Calculated properties

Formula  System  Theory  Remark  Result
a-In–Ga–Zn–O with cation ratio In:Ga:Zn = 3:1:1  O atom (bonded to 3 In and 1 Zn; 3.09 Å from the defect) at an O vacancy with one H 3.9 Å away (charge -1; as H on metal; the missing O was bonded to 2 In and 1 Zn; the metals nearest to the vacant site are Ga at 1.1 Å, Zn at 1.8 Å, Zn at 2.0 Å, In at 3.3 Å and Zn at 3.4 Å)  r²SCAN  not checked against measurements; a learned potential made the glass; it may ionize in a larger cell; metals trap two of the electrons, and in HSE06 such forms are almost never as stable as charge +1; without the cell's charged background, about 0.2 eV higher per unit of positive charge; with the core hole its sign may differ  initial-state oxygen 1s core-electron binding energy minus its mean value in the film without defects -0.06 eV; initial-state O 1s core-level shift (CLS) from the same atom's binding energy in the pristine structure 0.16 eV
acid-hydrolytic rupture of the Si–N linkage of SiF$_{3}$-NHSiH$_{3}$ (a molecular model of silicon nitride) by H$_{3}$O⁺ in aqueous media  4 further explicit waters, etchant at 1 mol/L, associative path  ωB97M-V/C-PCM//B3LYP-D4  this method missed its lab check; no saddle was found, so a constrained structure stands in for it; probably too high, as the hydronium must stay beside the bond  G(TS3, Si-N breaking) − ΣG(isolated reactants) at 25 °C 22.0 kJ/mol
Ta(110) (clean surface)  C atom (in C2H5Al; bonded to 3 H and Al) of reacted AlMe2Cl (split into C2H5Al (on Ta), H (on Ta) and Cl (on Ta)), coverage 0.81 per nm²  r²SCAN ΔSCF on r²SCAN+rVV10 geometries  its lab check passed, but had no case like this; other products may be lower; a charge-transfer final state, so the main line may lie higher  C 1s core-level binding energy relative to E$_{F}$ (calibrated against one experimental peak) 283.52 eV
baddeleyite-type HfO$_{2}$  Sn–H defect pair ($\mathrm{Sn_{Hf}}$–$\mathrm{H_{i}}$), net spin 0 μB at charge -1 and 1 μB at charge -2, in a metastable form at charge -1  DD-r²SCAN  one charge is never the lowest (negative U); the pair isn't bound at some charges  mass-weighted displacement ΔQ between charge states -1 and -2 2.60 amu^½ Å; maximum ionic displacement between the -1 and -2 charge states 0.22 angstrom